DFT results

GaCu₂Sr [R-3m], wavelength: 633, thickness: 10 / PBEsol, for the best-conducting or the mean polarisation / lowest plasmon energy ħω_p (highest-conductivity or averaged polarization) 3.04 eV
PbK₂H₂S₃ [P1] / r²SCAN / mass density 3.29 g/cm³ / decomposition energy ΔEd (compound minus competing phases) 24 meV per atom / E_coh 3.08 eV/atom
Hf₃ScBN₃ [Pm-3m] / r²SCAN / mass density 10.90 g/cm³ / E_coh 7.23 eV/atom / DOS(EF) 0.16 per eV per atom
CsZnF3 [Pm-3m] / r²SCAN / mass density 5.65 g/cm³ / decomposition energy ΔEd (compound minus competing phases) 42 meV per atom / E_coh 3.71 eV/atom
MgTlAs [R-3m] / r2SCAN+rVV10 / volume 26.3 Å³ per atom
CsCl-type lithium aluminide / r²SCAN / ω_max(Γ) without LO-TO splitting 419 cm-1 / lowest optic-mode frequency ω_opt,min 419 cm-1 / phonon ω_rms 296 cm-1
PbZrSn5F16 [Cc] / r2SCAN+rVV10 / volume 16.9 Å³ per atom
Ta2Pt3Se8 [Pbam] / r²SCAN / magnetic moment 0.00 μ_B/atom
PdSiAs [P213] / r2SCAN+rVV10 / volume 17.4 Å³ per atom
KBaBiTe [P21/m] / r2SCAN+rVV10 / mass density 5.54 g/cm³ / decomposition energy ΔEd (compound minus competing phases) 131 meV per atom / E_coh 3.21 eV/atom / DOS(EF) 0.09 per eV per atom
Pb₃TlRb₂F₉ [P3c1] / r²SCAN / mass density 6.41 g/cm³ / decomposition energy ΔEd (compound minus competing phases) 17 meV per atom / E_coh 3.88 eV/atom
MgFeAlH6 [F-43m] / r²SCAN / magnetic moment 0.10 μ_B/atom
cubic perovskite CsCaF3 [Pm-3m] / HSE06 / ΔHf -3.58 eV/atom
CaZnNBr [Cmcm] / r²SCAN / calculated band gap 2.69 eV
Cr₂NiS₄ [C2/m] / r2SCAN+rVV10 (remark: the magnetic order is undecided) / magnetic moment 0.00 μ_B/atom
Na2HfSe3 [C2/m] / r2SCAN+rVV10 / volume 23.3 Å³ per atom
lithium tetrabromogallate [I-4] / r2SCAN+rVV10 / volume 29.7 Å³ per atom
Al₄Pt₄Mg [I4/mmm] / GGA-PBE / volume 15.2 Å³ per atom
AgSbS2 [Cmc21] / r²SCAN / clamped-ion dielectric permittivity ε(∞) 10.40
TiHf₂Sb [I-4], ISPIN = 1 / r²SCAN / calculated band gap 0.00 eV
ThRh3B [Pm-3m] / r²SCAN / ρph(300 K) along the best-conducting direction (r2SCAN) 11.94 micro-ohm cm / resistivity anisotropy ρ_max/ρ_min (r2SCAN) 1 / phonon contribution to the resistivity at 77 K (Ziman formula, r2SCAN meta-GGA) 1.95 micro-ohm cm / temperature coefficient of the phonon-limited resistivity at 300 K in r2SCAN 0.377 % per K / τ_Drude (300 K, r2SCAN) 63.5 fs / unscreened plasma frequency ωp from the r²SCAN functional 2.54 eV
ZnCN2 [I-4m2], temperature: 300, carriers: electrons, doping: 19 / r²SCAN / high-frequency dielectric constant used as input to AMSET 3.5 / static relative permittivity supplied to AMSET 6.7 / effective polar phonon frequency in energy units 41 meV / longitudinal elastic modulus (AMSET input) 115 GPa
Sn₂LaLi [Cmcm] / r²SCAN / ΔHf -0.71 eV/atom
Ag₃TeI [Pmn2₁] / r2SCAN+rVV10 / ΔHf -0.11 eV/atom
NiLaGe₃ [I4mm] / r²SCAN / ΔHf -0.64 eV/atom
TaPdPt2 [P21/m] / r²SCAN / mass density 18.25 g/cm³ / decomposition energy ΔEd (compound minus competing phases) -39 meV per atom / E_coh 6.55 eV/atom / DOS(EF) 0.30 per eV per atom
ErSCl [Pmmn] / r2SCAN+rVV10 / mass density 5.05 g/cm³ / decomposition energy ΔEd (compound minus competing phases) -3 meV per atom
AuSrP [Pnma] / HSE06 / calculated band gap 0.82 eV
Sr₂As [I4/mmm] / r2SCAN+rVV10 / ΔHf -1.06 eV/atom
AuCu3-type Tl₃Y / phonons alone in PBEsol, at 300 K / electron mean free path at 300 K 8.0 nm
RhBe3 [P63/mmc] / r²SCAN / mass density 5.78 g/cm³ / decomposition energy ΔEd (compound minus competing phases) 32 meV per atom / E_coh 4.67 eV/atom / DOS(EF) 0.27 per eV per atom
Al₄Ni₂Li [P4/mmm] / GGA-PBEsol / phonon contribution to the resistivity at T = 300 K along the best-conducting axis 5.63 micro-ohm cm / ρ_max/ρ_min over crystal directions 1.12 / resistivity due to phonon scattering at 77 K, calculated with Ziman's formula 0.59 micro-ohm cm / phonon-limited (1/ρ)(dρ/dT) at T = 300 K 0.40 % per K / Drude scattering time τ at 300 K 16.3 fs / ħω_p (PBEsol) 7.17 eV